At the RPBE level, Zr2Al (I4/mcm, No. 140) (remark: not checked against measurements) shows a product of bulk resistivity and electron mean free path for current along a, with constant mean free path of 15.1 ×10⁻¹⁶ Ω m², a resistivity–mean free path product for transport along c, constant-λ approximation of 9.24 ×10⁻¹⁶ Ω m² and a ρλ averaged over directions at constant λ of 12.5 ×10⁻¹⁶ Ω m². At the r2SCAN meta-GGA level, Ta3AlC2 MAX phase (remark: not checked against measurements) shows a product of bulk resistivity and electron mean free path for current along a, with constant mean free path of 72.3 ×10⁻¹⁶ Ω m², a resistivity–mean free path product for transport along c, constant-λ approximation of 94.6 ×10⁻¹⁶ Ω m² and a ρλ averaged over directions at constant λ of 78.5 ×10⁻¹⁶ Ω m².